DFT results

With LAK on r2SCAN geometries, we obtain for an O atom (bonded to 1 In, 1 Ga and 2 Zn; 3.50 Å from the defect) at an O vacancy holding one H (charge -1; as H on metal; the missing O was bonded to 1 In, 1 Ga and 1 Zn; nearest metals In at 1.7 Å, Ga at 1.8 Å, Zn at 2.1 Å, Zn at 2.8 Å and Ga at 3.1 Å) in a-InGaZnO4 cooled at a rate of 3 × 10¹² K/s (remark: such values missed their lab check; a learned potential made the glass; metals trap two of the electrons, and in HSE06 such forms are almost never as stable as charge +1) a NQCC C_Q for ¹⁷O of -1.46 MHz.
With HSE06 on r2SCAN geometries, we obtain for an O atom (bonded to 1 In and 2 Ga at 1.85 to 2.16 Å) in amorphous ternary oxide containing indium and gallium in a mole ratio of 1 to 2 (defect-free, quenched sample 1) (remark: such values missed their lab check; a learned potential made the glass) a NQCC C_Q for ¹⁷O of 6.19 MHz.